First-principles data

α-ZrSi [Pnma], dilute P impurity; r2SCAN (remark: it replaces Si; with a chemical potential of -1.24 eV for the replaced atom); heat of solution with respect to the pure elemental solute: -1.62 eV
orthorhombic NiSi [Pnma], dilute Ba impurity; r2SCAN (remark: it replaces Si; with a chemical potential of -0.31 eV for the replaced atom); heat of solution with respect to the pure elemental solute: 4.43 eV
G-phase Ti6Ni16Si7, dilute Fe impurity; r2SCAN (remark: it replaces Ti; with a chemical potential of -1.59 eV for the replaced atom); heat of solution with respect to the pure elemental solute: 0.35 eV
ordered NiGe0.75Si0.25 [P21/m], dilute P impurity; r2SCAN (remark: it replaces Si; with a chemical potential of -0.53 eV for the replaced atom); heat of solution with respect to the pure elemental solute: -0.50 eV
AlB2-type TiB2 [P6/mmm], dilute Cu impurity; r2SCAN (remark: it replaces Ti; with a chemical potential of -3.35 eV for the replaced atom); heat of solution with respect to the pure elemental solute: 1.92 eV
Al8C3N4 [R-3m], dilute O_N; r2SCAN (remark: with a chemical potential of -3.26 eV for the replaced atom); heat of solution with respect to the pure elemental solute: -5.46 eV
CrNiP [Pnma], dilute Cu impurity; r2SCAN (remark: it replaces Cr; with a chemical potential of -0.87 eV for the replaced atom); heat of solution with respect to the pure elemental solute: 0.12 eV
Hf3Si2 [P4/mbm], dilute Ir impurity; r2SCAN (remark: it replaces Si; with a chemical potential of -1.33 eV for the replaced atom); heat of solution with respect to the pure elemental solute: -0.58 eV
InBi [P4/nmm], dilute Sr impurity; r²SCAN+rVV10 (remark: it replaces Bi; with a chemical potential of -0.05 eV for the replaced atom); heat of solution with respect to the pure elemental solute: -1.43 eV
FeNi8 [I4/mmm], dilute Al impurity; r2SCAN (remark: it replaces Fe; with a chemical potential of -0.54 eV for the replaced atom); heat of solution with respect to the pure elemental solute: -1.44 eV
cubic SiP2, dilute As impurity; r2SCAN (remark: it replaces P; with a chemical potential of -0.07 eV for the replaced atom); heat of solution with respect to the pure elemental solute: 0.35 eV
hexagonal Mn3Sn, dilute Ir impurity; r2SCAN (remark: it replaces Sn; with a chemical potential of -0.16 eV for the replaced atom); heat of solution with respect to the pure elemental solute: -1.13 eV
alpha-Sn [Fd-3m], dilute Cu solute; r2SCAN (remark: it replaces Sn); heat of solution with respect to the pure elemental solute: 1.26 eV; E_sol at the solubility limit: 1.26 eV; change in volume on solute incorporation: -23.5 Å³ per solute atom
A15 Cr3Ge, dilute As impurity; r2SCAN (remark: it replaces Ge; with a chemical potential of -0.03 eV for the replaced atom); heat of solution with respect to the pure elemental solute: 0.12 eV
Ir3Si [I4/mcm], dilute Co impurity; r2SCAN (remark: it replaces Ir; with a chemical potential of 0.0 eV for the replaced atom); heat of solution with respect to the pure elemental solute: 0.26 eV
YB4 [P4/mbm], dilute Ni impurity; r2SCAN (remark: it replaces Y; with a chemical potential of -3.23 eV for the replaced atom); heat of solution with respect to the pure elemental solute: 1.38 eV